{"formula": "clean (110) surface of molybdenum", "case": "band of the O-C stretch of CH2 bonded to two Mo and O (one mode per cell) at the reacting site after the step OMe* → H2C=O* + H* (earlier: OMe is adsorbed alone), cell covering 1.1 square nanometres", "xc": "DFT (PBEsol)", "remark": "not checked against measurements; the product may have lower forms", "integrated IR absorption intensity per cell, polarised along the surface normal [km/mol]": 0.4}